Simulation summary

With HSE, we obtain for BaAlBO3F2 [P63/m] a mean electron mass of 0.45 m_e.
Calculations on C12H12N2Te2 [#2] (at p = 2 GPa) with LDA yield a mean electron mass of 0.80 m_e.
Calculations on Cd5Mg2S6Se [R3m] with AK13 yield a mean electron mass of 0.35 m_e.
With PBEsol+D3(BJ), we obtain for Cs3RbK2Sb2 [#156] (remark: doubtful: the gap is so narrow that the bands may be inverted) a mean electron mass of 0.13 m_e.
With GGA-PBEsol, we obtain for BeZn2Se2Te [P3m1] a mean electron mass of 0.12 m_e.
Calculations on LiHfRhSn [F-43m] with r²SCAN yield a mean electron mass of 2.20 m_e.
Calculations on Ta4Ir5P5 [#82] with GGA-PBEsol (remark: doubtful) yield a mean electron mass of 0.38 m_e.
With AM05, we obtain for In2Ga5P7 [R3m] a mean electron mass of 0.18 m_e.
With PBEsol+D3(BJ), we obtain for Li5PSe [#123] a mean electron mass of 0.48 m_e.
Calculations on Cd2GeSiN4 [#121] (-1.5% isotropic strain within the (001) plane) with mBJ yield a mean electron mass of 0.24 m_e.
Calculations on C20H10N2 [#2] (at p = 1.5 GPa) with PBEsol+D3 yield a mean electron mass of 2.29 m_e.
Calculations on C6H18SSi2 [#15] (at p = 8 GPa) with r²SCAN+rVV10 yield a mean electron mass of 0.57 m_e.